Calculated properties

The reaction Si-H* + SiMe3(NMe2) → Si-SiMe3* + HNMe2 (SiMe3(NMe2) = (dimethylamino)trimethylsilane) on Si(100)-(2×1), with one OH and one H on each dimer, and every OH on the same side of the row (1.18 nm² cell) was studied in HSE06-D3(BJ)//r²SCAN+rVV10 (remark: r2SCAN+rVV10 missed its lab check on barriers), where its activation barrier (from the adsorbed state) equals 1.39 eV and its transition-state energy (relative to the separated reactants) equals 0.54 eV.

The reaction aniline → NHPh* + H* (by N-H scission, opening one of the surface's Si-O bonds) on α-cristobalite SiO2(101) with 4.9 OCH3 per nm² (1.63 nm² cell) was studied in rev-vdW-DF2//r²SCAN+rVV10 (remark: r2SCAN+rVV10 missed its lab check on barriers), where its activation barrier (from the adsorbed state) equals 2.12 eV and its transition-state energy (relative to the separated reactants) equals 1.55 eV.